Calculated properties

With PBEsol on HSE06 geometries, we obtain for the point defect Fe(Si) in silicon (charge +1, spin 3/2, about Cs symmetry, nucleus: Si with 4 Si at 2.35 to 2.38 Å, 3.92 Å from the atom with the most spin) (remark: not fully relaxed; another electronic state than HSE06's; may be spin-contaminated; not a gapped ground state in this method; sensitive to the k-mesh; the isotropic part lacks core polarization) an isotropic ²⁹Si hyperfine coupling a of -5.24 MHz and an axial ²⁹Si hyperfine coupling b (A∥ = a + 2b) of -1.22 MHz.

Calculations on vacancy-mediated migration of nickel in tantalum nitride (P-6m2, #187) (on N's site, paired with a vacancy of N, rich limits set by the pure elements or spontaneous vacancies, ignoring other compounds) with RPBE on r²SCAN geometries (remark: the same calculation in r2SCAN missed its lab check; may not be converged with the cell's size; diffusion in real samples may be far faster) yield an activation energy of diffusion with equilibrium vacancies (Ta-rich) of 4.14 eV and an activation energy of diffusion with equilibrium vacancies (N-rich) of 6.03 eV.

With optB88-vdW//rev-vdW-DF2, we obtain for Ru(CO)2 on the (0001) surface of ruthenium precovered with 11.8 oxygen atoms per nm² (1.02 nm² cell) (remark: the same calculation in rev-vdW-DF2 missed its lab check on clean surfaces) a formation energy (against Ru(s), CH4(g), H2O(g) and H2(g)) of 3.84 eV and a change in adsorption energy from the clean surface (positive if weaker) of 1.13 eV.

With r2SCAN meta-GGA, we obtain for InP (F-43m) (in tension along [110], other stresses relaxed) a distance between the In-P neighbours that the load stretches most (at 25% tensile strain) of 2.795 Å, a distance between the In-P neighbours that the load stretches most (at 26.2% tensile strain) of 2.801 Å and a distance between the In-P neighbours that the load stretches most (at 27.5% tensile strain) of 2.805 Å.

Calculations on the reaction NbCp(CO)4* → Nb(CO)4* + (Cp)* on Si-terminated NbSi2(10-12) with harmonic transition-state theory on r²SCAN+rVV10//rev-vdW-DF2 (remark: the same calculation in rev-vdW-DF2 missed its lab check on barriers; the surface itself rearranges; the barrier may be far too high, as the path may not begin at the reactant's lowest pose) yield a log10 of the backward rate constant in s⁻¹ (300 °C, per site at unit coverages) of -4.0.

With r2SCAN meta-GGA, we obtain for an O atom (neighbours Ga at 1.81 Å (which has 4 O), Ga at 1.90 Å (3 O), Ga at 1.97 Å (5 O); 3.77 Å from the defect) at an O vacancy holding one H (charge 0; as H on metal; the missing O was bonded to 3 Ga; nearest metals Ga at 1.8 Å, Ga at 1.9 Å, Ga at 2.8 Å, Ga at 2.9 Å and Zn at 3.4 Å) in non-crystalline Ga-Zn oxide of metal composition Ga:Zn = 5:1 (remark: not checked against measurements; a learned potential made the glass; the structure isn't a minimum in HSE06; this form is never the stable one in HSE06) an isotropic ¹⁷O hyperfine coupling of -82.0 MHz, a principal ¹⁷O hyperfine value (smallest in size) of -66.0 MHz, a principal ¹⁷O hyperfine value (middle in size) of -66.0 MHz and a principal ¹⁷O hyperfine value (largest in size) of -114 MHz.

Calculations on the reaction Al(N(CH3)2)2(acac)* → Al(N(CH3)2)(acac)* + N(CH3)2* on Al-terminated RuAl(100) (acac: acetylacetonate) with rev-vdW-DF2 (remark: this method missed its lab check; the program warned about an electronic state) yield an activation barrier from the adsorbed reactant of 0.26 eV and an energy of the transition state relative to the gas-phase reactant of -3.13 eV.

Calculations on an additional F atom in a-Ti37Al27C36 (mean over cells, at the most stable site) with r2SCAN meta-GGA (remark: a most stable site has a host atom moved to another place, and a lower one may have been missed; a learned potential made the glass) yield a distance from F to the nearest host atom of 1.88 Å and a coordination number of F of 3.

With detailed balance with unit sticking on r²SCAN+rVV10//rev-vdW-DF2, we obtain for HiPr-amd adsorbed on Co/Si-terminated CoSi(100) (HiPr-amd: N,N'-diisopropylacetamidine) (remark: the same calculation in rev-vdW-DF2 missed its lab check on binding energies; the slab's lower magnetic state isn't used) a log10 of the desorption rate constant in s⁻¹ (200 °C) of -3.3, a log10 of the desorption rate constant in s⁻¹ (300 °C) of 0.9 and a log10 of the desorption rate constant in s⁻¹ (400 °C) of 3.7.

With HSE06 ΔSCF on r²SCAN geometries, we obtain for an O atom (neighbours Ga at 1.81 Å (which has 4 O), Zn at 1.91 Å (4 O), Zn at 1.93 Å (4 O); 3.76 Å from the defect) at an O vacancy (charge 0; the missing O was bonded to 2 Ga and 1 Zn; nearest metals Ga at 1.6 Å, Ga at 1.6 Å, Zn at 2.9 Å, Zn at 3.4 Å and Zn at 3.4 Å) in non-crystalline Ga-Zn oxide of metal composition Ga:Zn = 1:2 (remark: not checked against measurements; a learned potential made the glass; includes a lasting rearrangement of the glass) a core-level O 1s binding-energy shift (relative to its element's mean in the defect-free film) of 0.11 eV.

Calculations on a Ga atom (neighbours O at 1.85, 1.90, 1.93, 1.96 and 2.13 Å; nearest metal Ga at 2.78 Å; 4.44 Å from the defect) at an O vacancy (charge +1; the missing O was bonded to 2 Ga; nearest metals Ga at 1.8 Å, Ga at 1.9 Å, Ga at 2.6 Å, Ga at 3.6 Å and Ga at 3.6 Å) in amorphous Ga2O3 (a-Ga2O3) with LAK on r²SCAN geometries (remark: a learned potential made the glass; the structure isn't a minimum in HSE06; this form is never the stable one in HSE06) yield a net s spin on the atom (in its PAW sphere) of 0.002 electrons, a net p spin on the atom (in its PAW sphere) of 0.001 electrons and a net d spin on the atom (in its PAW sphere) of 0.001 electrons.

Calculations on a Zn atom (bonded to 4 O; 3.21 Å from the defect) at an O vacancy (charge 0; the missing O was bonded to 1 Ga and 2 Zn; nearest metals Zn at 1.5 Å, Ga at 1.7 Å, Zn at 1.9 Å, Zn at 3.2 Å and Zn at 3.5 Å) in InGaZnO4 (amorphous, quench rate = 3 K/ps) with r2SCAN meta-GGA (remark: not checked against measurements; a learned potential made the glass; with the core hole its sign may differ) yield an initial-state Zn 1s binding-energy shift (relative to its element's mean in the defect-free film) of 0.37 eV and an initial-state Zn 1s binding-energy shift (relative to the same atom without the defect) of -0.05 eV.

With PBE0-D3(BJ)//ωB97X-D3(BJ), we obtain for the product complex of the gas-phase ligand exchange SiF4 + AlH(CH3)2 → SiHF3 + Al(CH3)2F (singlet) (remark: not checked against measurements) an enthalpy at 298 K relative to the separated reactants of -87.5 kJ/mol.

Calculations on a free-standing (110) film of 10 cation layers cut from zinc blende (F-43m) GaN (indexed on a 4.5 × 4.5 × 4.5 Å cell, bare) with PBEsol in Quantum ESPRESSO on r²SCAN+rVV10 geometries (remark: not checked against measurements) yield a surface energy (mean of both faces) of 1.9 J/m2.

Calculations on Ti(OMe)4 adsorbed on α-cristobalite SiO2(101) with 2.4 OSiMe3 and 2.4 OH per nm² (coverage 0.61 per nm², intact) with ωB97M-V//r²SCAN+rVV10 (remark: not checked against measurements; one of several forms of this termination; counts from the monomer, though the vapour can be largely dimers) yield an adsorption energy (negative if bound) of -1.01 eV.

Calculations on Pd8In2Se (P4/mmm, #123) (r2SCAN structure) with HSE06 hybrid DFT yield a product ρλ of resistivity and mean free path (constant mean free path, along a) of 22.9 ×10⁻¹⁶ Ω m², a product ρλ of resistivity and mean free path (constant mean free path, along c) of 37.7 ×10⁻¹⁶ Ω m² and a product ρλ of resistivity and mean free path (constant mean free path, from the conductivity's mean over directions) of 26.3 ×10⁻¹⁶ Ω m².